HfZr3O8 (space group I-42m), neutral Hf-on-Zr antisite (site 2 of 2), 24-atom cell by mBJ → calculated largest spacing between adjacent energy levels near the Fermi level 5.358 eV, calculated occupied-unoccupied gap 5.358 eV
ordered Ge0.1Si0.9 (space group I-4), neutral antisite Ge on the Si sublattice (site 2 of 3), supercell size: 40 atoms by r²SCANh (remark: doubtful: the k-points may have missed a band edge, or a crossing of bands) → calculated largest spacing between adjacent energy levels near the Fermi level 1.285 eV, calculated occupied-unoccupied gap 1.285 eV